{"formula": "trigonal Al2Ga2SSeTe2", "sg": "P3m1", "xc": "PBE+D3(BJ)", "formation energy per atom [eV per atom]": -0.43}
{"formula": "tetragonal C2TaTi", "sg": "P4/mmm", "xc": "GGA-PBE", "remark": "doubtful: it includes the strain energy of another functional's geometry", "formation energy per atom [eV per atom]": -0.82}
{"formula": "AuCu3-type Bi3La", "xc": "vdW-DF2", "formation energy per atom [eV per atom]": -0.41}
{"formula": "hexagonal Hf3MoN6Ti2", "sg": "P-62m", "xc": "PET-MAD-S 1.6 (machine-learned potential)", "formation energy per atom [eV per atom]": -1.68}
{"formula": "rhombohedral Pt3S2Se4", "sg": "R3", "xc": "PET-OMat-S (machine-learned potential)", "remark": "doubtful: it includes the strain energy of another functional's geometry", "formation energy per atom [eV per atom]": -0.35}
{"formula": "wurtzite InSb", "sg": "P63mc", "xc": "SevenNet-l3i5+D3(BJ) (machine-learned potential)", "formation energy per atom [eV per atom]": -0.03, "measured": "InSb (F-43m): formation enthalpy -7.44 kcal/mol (298 K)"}
{"formula": "monoclinic As3Cd2PSn2", "sg": "C2", "xc": "GGA-PBE", "formation energy per atom [eV per atom]": -0.13}
{"formula": "monoclinic NbSe10TaV2", "sg": "Cm", "xc": "r2SCAN+rVV10", "remark": "doubtful: it includes the strain energy of another functional's geometry", "formation energy per atom [eV per atom]": -0.50}
{"formula": "orthorhombic Ba2BiSbZn", "sg": "Ima2", "xc": "PET-OMAD-S (machine-learned potential)", "formation energy per atom [eV per atom]": -0.81}
{"formula": "hexagonal FePtSb", "sg": "P-62m", "xc": "MACE-MPA-0 (machine-learned potential)", "formation energy per atom [eV per atom]": 0.10}
{"formula": "cubic ReSTe", "sg": "F-43m", "xc": "SevenNet-0+D3(BJ) (machine-learned potential)", "formation energy per atom [eV per atom]": -0.46}
{"formula": "hexagonal Lu5Sc3Te", "sg": "P-62m", "xc": "r2SCAN meta-GGA", "formation energy per atom [eV per atom]": -0.31}